{"formula": "amorphous SiO2 surface model (OH coverage = 4.1 nm⁻²)", "case": "band of the antisymmetric deformation of CH3 bonded to N (4 modes per cell) at the reacting site after the step O-H* + SiMe3(NMe2) → O-SiMe2(NMe2)* + CH4, 1.5 nm² supercell", "xc": "DFT (PBEsol)", "remark": "such values missed their lab check in r2SCAN+rVV10; one small patch, and a learned potential made the glass; the product may have lower forms", "ω_harm (intensity-weighted mean) [cm⁻¹]": 1424}
{"formula": "c-Si", "case": "substitutional germanium neighboring oxygen in an interstitial position, charge 0, C1 but nearly Cs symmetry, local vibrational mode: the highest of 2, an asymmetric Si-O-Si stretch", "xc": "r2SCAN meta-GGA", "harmonic vibrational frequency [cm⁻¹]": 1153, "vibrational wavenumber in the harmonic approximation using a cell with 64 sites and a single k point [cm⁻¹]": 1137, "¹⁸O-labelled mode wavenumber in the harmonic approximation (label replacing the ¹⁶O of the defect) [cm⁻¹]": 1100}